Computed values

r²SCAN run on tungsten carbide [P-6m2], freestanding 1.28-nm-thick (0001)-oriented thin film, 9 atomic planes thick, tungsten outermost on each side finished: N(E_F) = 0.174 states/(eV atom)
r²SCAN run on titanium disilicide [Fddd], freestanding 0.62-nm-thick (010)-oriented thin film, shortest axis: a, longest axis: c, atomic layers: 9, termination: Si on both faces (cut 0.72 Å above the next Ti layer), top-face adsorbate: ordered Cl, coverage: 4.9 atoms/nm² finished: N(E_F) per atom of the conductor = 0.295 states/(eV atom)
LDA on PBEsol geometries run on titanium carbide [Fm-3m], H randomly substituted for C, c = 5.8/100 per lattice site, or 12% relative to C sites only finished: N(E_F) = 0.25 states/(eV atom)
LDA on PBEsol geometries run on ScAl in amorphous form, melt-and-quench method (remark: not fully relaxed; a learned potential made the glass) finished: DOS at the Fermi level = 0.92 states/(eV atom), energy above the Pm-3m crystal = 0.193 eV/atom
RPBE on rescaled r2SCAN geometries run on molybdenum [Im-3m], freestanding 3.94-nm-thick (100)-oriented thin film, 25 ML thick finished: N(E_F) = 0.650 states/(eV atom)
r²SCAN run on tantalum [Im-3m], freestanding 3.98-nm-thick (110)-oriented thin film, 17 ML thick finished: N(E_F) = 1.19 states/(eV atom)
r2SCAN on PBEsol geometries run on nickel monosilicide [Pnma], randomly distributed O interstitials, c = 6.2/100 per lattice site (remark: a cell changed shape, which a film might not allow; not fully relaxed) finished: N(E_F) = 0.29 states/(eV atom)
r2SCAN on PBEsol geometries run on W80P20 in amorphous form, melt-and-quench method (remark: a learned potential made the glass) finished: DOS at the Fermi level = 0.60 states/(eV atom)
RPBE on rescaled r2SCAN geometries run on copper [Fm-3m], freestanding 5.01-nm-thick (100)-oriented thin film, 28 ML thick finished: N(E_F) = 0.311 states/(eV atom)
PBEsol + non-self-consistent spin-orbit coupling on rescaled r2SCAN geometries run on tungsten [Im-3m], freestanding 1.75-nm-thick (100)-oriented thin film, 11 ML thick finished: N(E_F) = 0.529 states/(eV atom)
GGA-PBEsol run on Al3Ni5 [Cmmm], disorder due to antisite defects, LRO parameter 0.76, ordered = 1, random = 0 (remark: a cell changed shape, which a film might not allow) finished: N(E_F) = 0.54 states/(eV atom), E − E_perfect per atom = 0.089 eV per atom
RPBE on rescaled r2SCAN geometries run on ruthenium [P6_3/mmc], freestanding 0.64-nm-thick (0001)-oriented thin film, 3 layers of atoms, upper face decorated with ordered oxygen adatoms at an areal density of 7.9 nm⁻² finished: N(E_F) per atom of the conductor = 1.07 states/(eV atom)
r2SCAN on PBEsol geometries run on iridium monosilicide [Pnma], disorder due to antisite defects, LRO parameter 0.76, ordered = 1, random = 0 (remark: the lattice partly rebuilt itself on relaxing; a cell changed shape, which a film might not allow) finished: N(E_F) = 0.30 states/(eV atom), E − E_perfect per atom = 0.242 eV per atom
GGA-PBEsol run on OsAl in amorphous form, melt-and-quench method (remark: a learned potential made the glass) finished: DOS at the Fermi level = 0.58 states/(eV atom), energy above the Pm-3m crystal = 0.302 eV/atom
GGA-PBEsol run on Rh35Si65 in amorphous form, melt-and-quench method (remark: a learned potential made the glass) finished: DOS at the Fermi level = 0.32 states/(eV atom)
RPBE on rescaled r2SCAN geometries run on nickel monoaluminide [Pm-3m], freestanding 0.61-nm-thick (110)-oriented thin film, 3 layers of atoms, upper face decorated with ordered oxygen adatoms at an areal density of 8.6 nm⁻² finished: N(E_F) per atom of the conductor = 0.494 states/(eV atom)
r2SCAN on PBEsol geometries run on dimolybdenum nitride [I4_1/amd], Mo lattice sites left vacant at random, c = 6.2/100 per lattice site, or 9% relative to Mo sites only (remark: the perfect host distorts too; even the perfect host changes shape in PBEsol, so it may not keep this structure) finished: N(E_F) = 0.45 states/(eV atom)
r2SCAN on PBEsol geometries run on cobalt disilicide [Fm-3m], C randomly substituted for Si, c = 12.1/100 per lattice site, or 18% relative to Si sites only (remark: the lattice partly rebuilt itself on relaxing; not fully relaxed) finished: N(E_F) = 0.27 states/(eV atom)
PBEsol on rescaled r2SCAN geometries run on scandium trialuminide [Pm-3m], freestanding 0.71-nm-thick (111)-oriented thin film, 3 ML thick finished: N(E_F) = 0.531 states/(eV atom)
r2SCAN on PBEsol geometries run on Al5Mo in amorphous form, melt-and-quench method (remark: a learned potential made the glass) finished: DOS at the Fermi level = 0.37 states/(eV atom), energy above the R-3c crystal = 0.214 eV/atom
PBEsol on rescaled r2SCAN geometries run on zirconium nitride [Fm-3m], freestanding 1.72-nm-thick (111)-oriented thin film, 13 atomic planes thick, zirconium outermost on each side (remark: functionals differ widely on its moments; another spin state competes) finished: N(E_F) = 0.566 states/(eV atom)
PBEsol + non-self-consistent spin-orbit coupling on rescaled r2SCAN geometries run on ruthenium aluminide [Pm-3m], freestanding 0.43-nm-thick (111)-oriented thin film, 5 atomic planes thick, aluminum outermost on each side (remark: functionals differ widely on its moments) finished: N(E_F) = 0.810 states/(eV atom)
r²SCAN run on titanium trialuminide [I4/mmm], freestanding 1.93-nm-thick (001)-oriented thin film, D022 structure, 9 atomic layers, both faces Al-terminated finished: N(E_F) = 0.356 states/(eV atom)
RPBE on rescaled r2SCAN geometries run on ruthenium monosilicide [Pm-3m], freestanding [110]-oriented nanowire, 0.78 nm in diameter,, 16 atoms per unit cell, composition Ru8Si8 finished: N(E_F) = 0.900 states/(eV atom)